According to optB88-vdW//rev-vdW-DF2, the reaction 55/14 Ni2Si(s) + NiCl2(g) → 2/7 Ni31Si12(s) + 1/2 SiCl4(g) (remark: this method missed its lab check, putting depositions too far uphill) has a ΔE_rxn (electronic) of -2.48 eV, a ΔrG at 200 °C, pi = 1 bar for every gas of -1.97 eV, a ΔrG at 300 °C, pi = 1 bar for every gas of -1.86 eV and a ΔrG at 400 °C, pi = 1 bar for every gas of -1.76 eV.

According to RPBE//rev-vdW-DF2, the reaction Rh(CH2CHCH2)(CO)2(g) + 17/4 O2(g) → Rh(s) + 3 CO2(g) + 2 CO(g) + 5/2 H2O(g) (remark: this method missed its lab check, putting depositions too far uphill) has a ΔE_rxn (electronic) of -16.29 eV, a ΔrG at 200 °C, pi = 1 bar for every gas of -17.55 eV, a ΔrG at 300 °C, pi = 1 bar for every gas of -17.81 eV and a ΔrG at 400 °C, pi = 1 bar for every gas of -18.08 eV.

At the RPBE//rev-vdW-DF2 level, the reaction Mo((CH3)3CN)2(N(CH3)2)2(g) + 8 CH3OH(g) → Mo(s) + 2 HN(CH3)2(g) + 8 HCHO(g) + N2(g) + 8 CH4(g) (remark: this method missed its lab check, putting depositions too far uphill) shows a ΔE_rxn (electronic) of 1.66 eV, a ΔrG at 200 °C, pi = 1 bar for every gas of -6.29 eV, a ΔrG at 300 °C, pi = 1 bar for every gas of -7.68 eV and a ΔrG at 400 °C, pi = 1 bar for every gas of -9.05 eV.

According to r2SCAN+rVV10//rev-vdW-DF2, the reaction Co(CO)3(NO)(g) + 9/4 SiH3Cl(g) → CoSi2(s) + 1/4 SiCl2(g) + 3 CO(g) + 7/4 HCl(g) + NH3(g) + H2O(g) (remark: this method missed its lab check, putting depositions too far uphill) has a ΔE_rxn (electronic) of -0.67 eV, a ΔrG at 200 °C, pi = 1 bar for every gas of -2.75 eV, a ΔrG at 300 °C, pi = 1 bar for every gas of -3.22 eV and a ΔrG at 400 °C, pi = 1 bar for every gas of -3.69 eV.

At the RPBE//rev-vdW-DF2 level, the reaction Ru(CH2CHCH2)2(cod)(g) + 3 CH3CH2OH(g) → Ru(s) + 14/3 CH3CHCH2(g) + 3 CH3CHO(g) (cod: 1,5-cyclooctadiene) (remark: this method missed its lab check, putting depositions too far uphill) shows a ΔE_rxn (electronic) of -0.63 eV, a ΔrG at 200 °C, pi = 1 bar for every gas of -4.86 eV, a ΔrG at 300 °C, pi = 1 bar for every gas of -5.64 eV and a ΔrG at 400 °C, pi = 1 bar for every gas of -6.42 eV.

At the rev-vdW-DF2 level, the reaction Co(CO)4(g) + SiH3CH3(g) → CoSi(s) + 4 CO(g) + 3/2 H2(g) + CH3(g) (remark: this method missed its lab check, putting depositions too far uphill) shows a ΔE_rxn (electronic) of 3.18 eV, a ΔrG at 200 °C, pi = 1 bar for every gas of 0.13 eV, a ΔrG at 300 °C, pi = 1 bar for every gas of -0.44 eV and a ΔrG at 400 °C, pi = 1 bar for every gas of -1.00 eV.

According to RPBE//rev-vdW-DF2, the reaction WBr5(g) + 9/2 SiH4(g) → WSi2(s) + 5/2 SiBr2(g) + 9 H2(g) (remark: this method missed its lab check, putting depositions too far uphill) has a ΔE_rxn (electronic) of -0.50 eV, a ΔrG at 200 °C, pi = 1 bar for every gas of -4.23 eV, a ΔrG at 300 °C, pi = 1 bar for every gas of -4.93 eV and a ΔrG at 400 °C, pi = 1 bar for every gas of -5.64 eV.

According to RPBE//rev-vdW-DF2, the reaction 9/13 Al3Ta(s) + Al(CH3)3(g) → 10/13 Al4C3(s) + 9/13 TaC(s) + 9/2 H2(g) (remark: this method missed its lab check, putting depositions too far uphill) has a ΔE_rxn (electronic) of 1.38 eV, a ΔrG at 200 °C, pi = 1 bar for every gas of -0.84 eV, a ΔrG at 300 °C, pi = 1 bar for every gas of -1.13 eV and a ΔrG at 400 °C, pi = 1 bar for every gas of -1.44 eV.